First-principles data

tetragonal Mo5Cr4 (space group I4/mmm), W substituting for Mo (14-fold site), W doping level: 10%; r2SCAN-L; electronic density of states near the Fermi level (within about 0.4 eV): 0.779 states/eV per atom
triclinic Sn2Ge5 (space group P-1), P substituting for Ge (site 2 of 5), 1 in every 20 substituted; HSE06; electronic density of states near the Fermi level (within about 0.4 eV): 0.122 states/eV per atom
Ta6WC7 (space group C2/m); PBEsol; electronic density of states near the Fermi level (within about 0.4 eV): 0.343 states/eV per atom
tetragonal TaPd (space group P4/nmm), As substituting for Pd, 1 in every 16 substituted; SG4; electronic density of states near the Fermi level (within about 0.4 eV): 0.652 states/eV per atom
rhombohedral CoIn4 (space group R-3m), Cd substituting for In (12-fold site), 1 in every 28 substituted; r2SCAN+rVV10; electronic density of states near the Fermi level (within about 0.4 eV): 0.419 states/eV per atom
tetragonal NbSi4C5 (space group I-4m2), Ge substituting for C (site 2 of 3), 1 in every 25 substituted; LDA; electronic density of states near the Fermi level (within about 0.4 eV): 0.285 states/eV per atom
Y2GaTe (space group R-3m), Sc substituting for Y, 1 in 14; HSE06; electronic density of states near the Fermi level (within about 0.4 eV): 0.323 states/eV per atom
rhombohedral Ca3LaAl8 (space group R3m), neutral vacant Ca site (next to 12 Al, 1 Ca and 3 La), 48-atom simulation cell; r2SCAN+SOC; electronic density of states near the Fermi level (within about 0.4 eV): 0.487 states/eV per atom
cubic CaCo3V4O12 (space group Im-3), N substituting for O, 1 in every 24 substituted; HSE06 (remark: doubtful: the cell isn't fully relaxed); electronic density of states near the Fermi level (within about 0.4 eV): 0.004 states/eV per atom; net spin magnetic moment per cell: 17 μB; maximum spin magnetic moment on a single atom: 2.661 μB
D024 TiPt3 (space group P63/mmc); MS2; electronic density of states near the Fermi level (within about 0.4 eV): 0.507 states/eV per atom
trigonal Zr2Pt2Se7Te (space group P3m1), Sc substituting for Zr (site 1 of 2), 1 in every 6 substituted; OFR2; electronic density of states near the Fermi level (within about 0.4 eV): 0.167 states/eV per atom
tetragonal Au4Cu4Ge (space group I4/mmm), Ga substituting for Au, 1 in every 12 substituted; optB88-vdW; electronic density of states near the Fermi level (within about 0.4 eV): 0.321 states/eV per atom
monoclinic Zr4ZnO2 (space group P21/m), neutral vacant Zr site (16-fold site), 28-atom simulation cell; r2SCAN+SOC; electronic density of states near the Fermi level (within about 0.4 eV): 0.444 states/eV per atom
tetragonal Rh5GaS8 (space group I-4m2), neutral vacant Rh site (6-fold site), 28-atom simulation cell; PBEsol; electronic density of states near the Fermi level (within about 0.4 eV): 0.460 states/eV per atom
B2 PdAl, Mn substituting for Pd, 1 in every 16 substituted; HISS; electronic density of states near the Fermi level (within about 0.4 eV): 0.281 states/eV per atom
orthorhombic Sc3PdO (space group Cmcm); GAM; electronic density of states near the Fermi level (within about 0.4 eV): 0.859 states/eV per atom